First-principles data

trigonal BaCa₂Se₃ (P3̄m1) was studied in r²SCAN+rVV10, where its distance to the next valence band equals 0.03 eV.
Within DFT-r2SCAN, orthorhombic Dy₂HfS₅ (Pnma) is found to have a distance to the next valence band of 0.12 eV.
Within DFT-r2SCAN, monoclinic K₃ScIn₂O₆ (C2/m) is found to have a distance to the next valence band of 0.01 eV.
tetragonal BaPbCd₂F₈ (I4̄m2) was studied in DFT-r2SCAN, where its distance to the next valence band equals 1.44 eV.